Formula	System	Method	Remark	Result
cyclo-[C(C(CH)(CH3))CHCHC(CH3)CHCH] on Ru(10-11)	-	rev-vdW-DF2	this method missed its lab check	formation energy (reference species: CH4(g), H2(g)) 6.24 eV
CHCHCCHCH on Mo(110)	-	optB88-vdW//rev-vdW-DF2	the same calculation in rev-vdW-DF2 missed its lab check	formation energy (reference species: CH4(g), H2(g)) 3.36 eV
O interstitial defect in a low-density amorphous InGaZnO4 network (5.53 g cm⁻³)	at a site where it rests at charge 0 as a peroxide ion, with O bonded to Zn at 2.00 Å, In at 2.12 Å, Zn at 2.35 Å, In at 2.64 Å, and O bonded to In at 2.09 Å, Fermi level at the conduction band minimum, against ½O2	HISS	a learned potential made the glass; not checked against measurements, and a related check on crystals missed; one site in one model	formation energy in charge state 0 1.09 eV; formation energy in charge state -2 -2.97 eV
CH3NHC on Rh(111)	-	r2SCAN+rVV10//rev-vdW-DF2	the same calculation in rev-vdW-DF2 missed its lab check; the slab's lower magnetic state isn't used	ΔEf (vs. CH4(g), NH3(g), H2(g)) 1.45 eV